Computed values

When PF adsorbed on Rh(100) is calculated with r²SCAN+rVV10//rev-vdW-DF2 (remark: the same calculation in rev-vdW-DF2 missed its lab check), the reaction energy to form it from the gases HF, PH$_{3}$ and H$_{2}$ is -3.89 eV.